Computed values

We ran r2SCAN on LiGdMg4Cu2 (Immm) and found that its ρ_calc is 4.04 g/cm^3, its E_hull (compound itself excluded from the hull) is 46 meV atom⁻¹, its cohesion energy is 2.60 eV/atom and its N(EF) is 0.53 per eV per atom.

We ran r2SCAN+U on Li2FeF4 (I4/mmm) and found that its average volume per atom is 10.3 Å^3/atom.

We ran r2SCAN+U on FeTa2VO8 (P2) and found that its ρ_calc is 7.55 g/cm^3 and its E_hull (compound itself excluded from the hull) is 1 meV atom⁻¹.

We ran HSE06 on KLiHgCl4 (Ama2) and found that its computed smallest direct band-gap energy Eg,dir is 4.28 eV.

When RbOH (I4/m) is calculated with r2SCAN, the average volume per atom is 14.8 Å^3/atom.

We ran r2SCAN on EuLuAl2O6 (Pmc21) and found that its ρ_calc is 7.78 g/cm^3, its E_hull (compound itself excluded from the hull) is 17 meV atom⁻¹ and its cohesion energy is 6.51 eV/atom.

We ran r2SCAN on EuNi4Cu (P63/mmc) and found that its maximum on-site magnetic moment is 6.62 Bohr magnetons, its magnetization is 0.73 T and its magnitude of the spin polarisation of the Fermi-level density of states is 78 %.

When NaLiIr2Ga4 (P4/mmm) is calculated with PBE, the magnetization M is 0.00 μB/atom.

When Tc3Al (P4/mmm) is calculated with r2SCAN, the enthalpy of formation is -0.22 eV/atom.

We ran r2SCAN+U on Fe2HF7 (I41md) and found that its enthalpy of formation is -2.39 eV/atom.

When MgPb5 (P4/mcc) is calculated with r2SCAN, the magnetization M is 0.00 μB/atom.

When SrSnF6 (R-3) is calculated with r2SCAN, the ρ_calc is 3.34 g/cm^3 and the cohesion energy is 4.61 eV/atom.

We ran DD-r2SCANH with spin-orbit coupling on Fr2PaOF5 (I4mm) and found that its Eg^dir − Eg (DD-r2SCANH) is 0.02 eV.

When Ta2WOs5B2 (P4/mbm) is calculated with PBE, the ρ_calc is 18.57 g/cm^3, the E_hull (compound itself excluded from the hull) is 36 meV atom⁻¹, the cohesion energy is 8.24 eV/atom and the N(EF) is 0.23 per eV per atom.

We ran r2SCAN on LaNiIn (P-62m) and found that its enthalpy of formation is -0.50 eV/atom.

We ran r2SCAN+U on Li5Mn4O10 (C2) (remark: the magnetic order is undecided) and found that its maximum on-site magnetic moment is 3.31 Bohr magnetons, its magnetization is 0.89 T and its energy advantage of parallel spin alignment over the best alternative arrangement is 0.0 meV per magnetic atom.